Calculations on the (110) surface of RuPd5GeSi2 (space group Amm2) (5.2 Å film) with PET-OMAD-S (machine-learned potential) yield a surface energy of 1.80 J/m2.

With MACE-MPA-0 (machine-learned potential), we obtain for the (001) face of Zn2Ag2Au3 (space group C2/m, #12) (6.3 Å film) a surface energy of 0.89 J/m2.

With r2SCAN, we obtain for the (11-20) face of Ti3VC3N (space group R3m, #160) (4.5 Å film) a surface energy of 3.65 J/m2.

Calculations on the (010) face of Y6Sb5Se (space group C2/m, #12) (12.8 Å film) with HSE03 (remark: doubtful: it includes the strain energy of another functional's geometry) yield a surface energy of 1.14 J/m2.

Calculations on the (10-10) face of Nb5Ta4 (space group P-3m1, #164) (12.0 Å film) with HSE06 (remark: doubtful: it includes the strain energy of another functional's geometry) yield a surface energy of 2.68 J/m2.

With PBEsol, we obtain for the (100) face of Cu5Pd2Rh (space group I4/mmm, #139) (5.7 Å film) a surface energy of 1.94 J/m2.

With PBEsol, we obtain for the (001) face of Sn2CuLi2 (space group I41/amd, #141) (9.6 Å film) a surface energy of 0.98 J/m2.

Calculations on the (110) face of lithium aluminum ditelluride (LiAlTe2) (space group I-42d, #122) (20.2 Å film) with r2SCAN yield a surface energy of 0.39 J/m2.

Calculations on the (110) face of AuMoV2 (space group P4/mmm, #123) (4.4 Å film) with HSE06 (remark: doubtful: it includes the strain energy of another functional's geometry) yield a surface energy of 1.93 J/m2.

Calculations on the (11-20) surface of Cs2AgAuTe2 (space group P-6m2) (4.7 Å film) with PET-MAD-S 1.6 (machine-learned potential) yield a surface energy of 0.19 J/m2.

With r2SCAN, we obtain for the (001) face of scheelite scandium orthovanadate (7.9 Å film) a surface energy of 0.71 J/m2.

Calculations on the (100) surface of InAlPAs (space group Pmn21) (6.1 Å film) with PBEsol yield a surface energy of 0.79 J/m2.

With optPBE-vdW, we obtain for the (100) surface of LaNi9In2 (space group P4/mbm) (8.2 Å film) (remark: doubtful: it includes the strain energy of another functional's geometry) a surface energy of 1.68 J/m2.

With MACE-MPA-0 (machine-learned potential), we obtain for the (100) surface of Zn5STe4 (space group Imm2) (4.2 Å film) a surface energy of 0.17 J/m2.

With r²SCAN+SOC, we obtain for the (100) face of Li2RbF3 (space group Immm, #71) (3.8 Å film) a surface energy of 0.46 J/m2.

With PET-MAD-S 1.6+D3(BJ) (machine-learned potential), we obtain for the (100) surface of GaAl4N5 (space group I-4) (13.9 Å film) a surface energy of 4.60 J/m2.

Calculations on the (10-10) face of AlPtHf (space group P-62m, #189) (18.4 Å film) with vdW-DF2 (remark: doubtful: it includes the strain energy of another functional's geometry) yield a surface energy of 1.65 J/m2.

With r²SCAN+rVV10, we obtain for the (110) face of NiVGe (space group Pnma, #62) (9.3 Å film) a surface energy of 2.43 J/m2.

Calculations on the (010) surface of MoPt5 (space group Cmmm) (11.8 Å film) with r2SCAN yield a surface energy of 1.79 J/m2.

With MACE-MPA-0 (machine-learned potential), we obtain for the (11-20) surface of Nb2CP (space group P63/mmc) (4.9 Å film) a surface energy of 2.16 J/m2.

With r²SCAN+SOC, we obtain for the (11-20) face of AlMo2C (space group R3m, #160) (9.0 Å film) a surface energy of 2.57 J/m2.

Calculations on the (101) face of Al5Cu (space group P4/mmm, #123) (10.9 Å film) with LDA (remark: doubtful: it includes the strain energy of another functional's geometry) yield a surface energy of 1.19 J/m2.

With r2SCAN, we obtain for the (111) face of Sc6Si2C (space group Fm-3m, #225) (15.0 Å film) a surface energy of 1.25 J/m2.

With HSE06, we obtain for the (11-20) face of Ga2In2BAs5 (space group R3m, #160) (8.0 Å film) (remark: doubtful: it includes the strain energy of another functional's geometry) a surface energy of 0.35 J/m2.

With vdW-DF2, we obtain for the (110) surface of CaV3O8 (space group C2/m) (14.0 Å film) (remark: doubtful: it includes the strain energy of another functional's geometry) a surface energy of 1.06 J/m2.

With LDA, we obtain for the (11-20) face of lanthanum lutetium oxide (LaLuO3) (space group P3m1, #156) (7.5 Å film) (remark: doubtful: it includes the strain energy of another functional's geometry) a surface energy of 1.25 J/m2.

With r²SCAN+rVV10, we obtain for the (10-11) face of NiIr4 (space group R-3m, #166) (4.6 Å film) a surface energy of 3.35 J/m2.

With MS1, we obtain for the (100) face of ordered CdSn0.5Si0.5P2 (space group I-4, #82) (5.8 Å film) (remark: doubtful: it includes the strain energy of another functional's geometry) a surface energy of 0.72 J/m2.

Calculations on the (11-20) face of CdYCsBr6 (space group P312, #149) (14.3 Å film) with SOGGA (remark: doubtful: it includes the strain energy of another functional's geometry) yield a surface energy of 0.16 J/m2.

Calculations on the (001) face of Ni3Ru4 (space group C2/m, #12) (15.2 Å film) with r²SCAN+rVV10 yield a surface energy of 3.15 J/m2.

Calculations on the (11-20) face of ordered Ga0.5Al1.5NP (space group P3m1, #156) (8.7 Å film) with PBEsol yield a surface energy of 0.48 J/m2.

Calculations on the (001) face of pyroxene-type GaBiO3 (5.0 Å film) with PET-OMat-S+D3(BJ) (machine-learned potential) yield a surface energy of 1.12 J/m2.